DFT results

| crystal | symmetry | theory | formation enthalpy [eV atom⁻¹] |
|---|---|---|---|
| Zr4CoGa3 | Pmm2 | DFT (r2SCAN) | -0.56 |
| InAl2Ge2 | No. 164 | DFT (r2SCAN) | 0.05 |
| La3Au2Sn4 | C2/m | DFT (r2SCAN) | -0.86 |
| Sr3Mn2AlO9 | P-3m1 | r²SCAN+U | -2.68 |
| Y6PS5 | No. 12 | DFT (r2SCAN) | -2.23 |
| A-site-ordered perovskite SrCu3Ti4O12 | - | r²SCAN+U | -2.58 |
| Ti2MnRu | No. 225 | DFT (r2SCAN) | -0.46 |
| Ti2As | Pnma | DFT (r2SCAN) | -0.94 |
| Ac3InGa5O14 | No. 150 | DFT (r2SCAN) | -2.54 |
| Sc2Ge5 | No. 59 | DFT (r2SCAN) | -0.47 |
| ZrCo2Si2 | I4/mmm | DFT (r2SCAN) | -0.74 |
| MnIn2SnBr6 | P21/c | r²SCAN+U+rVV10 | -0.89 |